Calculated properties

formula	space group	case	experimental value	theory	remark	result
Fe$_2$V$_2$O$_7$	C2/c	-	-	PBEsol+DMFT	-	largest lasting moment of a d shell in the paramagnet 3.748 μB; largest instantaneous moment of a d shell 3.787 μB
CoRhAs$_2$	Pmc2$_1$	-	-	DFT (r2SCAN)	-	density of states within about 0.2 eV of the Fermi level 0.454 states/eV per atom; shear modulus (Hill average) 77.91 GPa; Young's modulus (Hill average) 202.7 GPa; energy relative to the P21/m structure 3.57 meV/atom; Poisson's ratio (Hill average) 0.301; longitudinal speed of sound in a polycrystal 5.510 km/s
LaPd$_4$Al$_3$	R$\bar{3}$m	-	-	vdW-DF-C09	-	calculated band gap 0.00 eV
Ta$_3$WS$_6$	R3	[11$\bar{2}$0] axis strained uniaxially by +0.8%	-	DFT (r2SCAN)	-	density of states within about 0.2 eV of the Fermi level 0.527 states/eV per atom; energy relative to the unstrained cell -0.538 meV/atom; uniaxial stress, positive in tension -0.633 GPa
Hf$_3$Zr$_3$PtSb$_2$	P$\bar{6}$2m	(0001) in-plane biaxial strain of +1%	-	PET-OMat-S (machine-learned potential)	-	volume 21.9 Å³/atom
C$_6$N$_6$Se$_3$	P2$_1$/m	-	-	DD-r2SCANH	-	calculated smallest direct gap 1.340 eV
CdSnO3	R32	-	-	SevenNet-l3i5 (machine-learned potential)	-	shear modulus (Hill average) 42.61 GPa; Young's modulus (Hill average) 115.9 GPa; elastic constant C11 213.7 GPa; elastic constant C12 134.5 GPa; elastic constant C13 91.62 GPa; elastic constant C33 192.4 GPa
tetragonal TmAgTe2	-	-	-	MACE-MPA-0 (machine-learned potential)	-	formation energy -0.92 eV/atom
In$_2$Ga$_3$As$_2$Bi$_3$	Imm2	-	-	DFT (r2SCAN)	-	density 6.615 g/cm³; mean distance to the nearest neighbour 2.667 Å; lattice constant a 4.404 Å; lattice constant b 4.415 Å; lattice constant c 31.39 Å; mean distance from the Bi site to its 4 nearest neighbours 2.773 Å
Au$_3$I$_2$ClBr$_6$	C2/m	-	-	DFT (r2SCAN)	-	density 5.944 g/cm³; mean distance to the nearest neighbour 2.650 Å; lattice constant a 7.979 Å; lattice constant b 11.56 Å; lattice constant c 9.139 Å; β of the conventional cell 115.7 °
B1 InP	-	-	InP (F-43m): Poisson's ratio = 0.36, longitudinal speed of sound = 5.16 km/s; InP (zincblende, F-43m): transverse speed of sound = 3.1 km/s (300 K), Debye temperature = 321 K (0 K)	DFT (LDA)	-	elastic constant C44 30.77 GPa; Poisson's ratio (Hill average) 0.292; longitudinal speed of sound in a polycrystal 4.937 km/s; transverse speed of sound in a polycrystal 2.676 km/s; elastic Debye temperature 327.5 K
orthorhombic CsPbBr$_3$	-	-	-	DFT (PBEsol)	-	onset of strong absorption (10 per μm) 3.658 eV; reflectance at 589 nm 15.66 %; refractive index at 589 nm 2.310; extinction coefficient at 589 nm 0.000; refractive index at 193 nm 1.150; extinction coefficient at 193 nm 0.760
ScAgNiGa	P6$_3$mc	-	-	DFT (PBEsol)	-	density of states within about 0.2 eV of the Fermi level 0.561 states/eV per atom
Fe3Ni5	R-3m	at 5 GPa	-	DFT (PBEsol)	-	density of states within about 0.2 eV of the Fermi level 0.897 states/eV per atom; spin polarisation near the Fermi level -41.65 %; largest spin moment on one atom 2.414 μB
AgAuZnSiS$_4$	I$\bar{4}$	-	-	B1WC	-	calculated smallest direct gap 1.879 eV
K$_4$BeAsP	R3m	-	-	DFT (PBEsol)	-	volume 32.4 Å³/atom
Ta$_3$Cr$_5$	Cmmm	[010] axis strained uniaxially by +3%	-	DFT (PBEsol)	-	volume 13.7 Å³/atom
Hg$_3$Zn$_3$S$_4$Se$_2$	P3m1	[11$\bar{2}$0] axis strained uniaxially by +0.75%	-	hybrid DFT (HSE06)	-	volume 24.1 Å³/atom
HfTi$_2$PdNi$_3$P$_4$	Pm	2 GPa	-	hybrid DFT (HSE06)	-	density of states within about 0.4 eV of the Fermi level 0.168 states/eV per atom
ScSn$_2$TaO$_6$	Fm$\bar{3}$m	-	-	SCAN+rVV10	-	reflectance at 589 nm 24.78 %; refractive index at 589 nm 2.982; extinction coefficient at 589 nm 0.018; refractive index at 193 nm 1.996; extinction coefficient at 193 nm 2.231
V$_6$Ru$_7$	R$\bar{3}$m	-	-	DFT (r2SCAN)	-	lattice constant a 4.763 Å; lattice constant c 26.64 Å; density 9.647 g/cm³; mean distance to the nearest neighbour 2.492 Å; shortest distance from Ru to its first shell of neighbours 2.378 Å; longest distance from Ru to its first shell of neighbours 2.999 Å
Ta2Ir5RuGe4	I4/mmm	-	-	TM	-	calculated band gap 0.00 eV
CoPt$_2$Pd	P4/mmm	up-up-down-down antiferromagnetic order	-	DFT (r2SCAN)	-	largest spin moment on one atom 2.165 μB
MgAu$_2$Al	Fm$\bar{3}$m	-	-	DFT (PBEsol)	-	density of states within about 0.2 eV of the Fermi level 0.258 states/eV per atom; mean Fermi velocity 13.37 10⁵ m/s
SrPb$_4$Se$_4$S	Immm	(100) in-plane biaxial strain of -1%	-	hybrid DFT (HSE06)	-	volume 28.7 Å³/atom
In7NAs6	R3m	-	-	PET-OMat-S (machine-learned potential)	-	elastic constant C44 22.48 GPa; Poisson's ratio (Hill average) 0.299; Vickers hardness (empirical estimate) 3.641 GPa; longitudinal speed of sound in a polycrystal 3.931 km/s; transverse speed of sound in a polycrystal 2.105 km/s; elastic Debye temperature 231.6 K
Co$_2$C	Pnnm	[001] axis strained uniaxially by +0.8%	-	DFT (r2SCAN)	-	longest distance from C to its first shell of neighbours 1.893 Å; mean transverse strain -0.258 %
Ba4AsBr5	Immm	-	-	DFT (PBEsol)	-	bulk modulus 23 GPa
ScCr2AlO6	R3	-	-	DFT (PBEsol)	-	bulk modulus 224 GPa
KV$_2$Br$_6$	P$\bar{3}$1m	ferromagnetic order	-	hybrid DFT (HSE06)	-	magnetic moment 0.56 μB/atom
Ge$_3$Si$_3$C$_8$	R3m	-	-	MACE-MPA-0 (machine-learned potential)	-	bulk modulus 199 GPa
Ag2CdCl4	C2/m	-	-	DFT (r2SCAN)	doubtful	hole mass (harmonic mean over directions) 3.055 m_e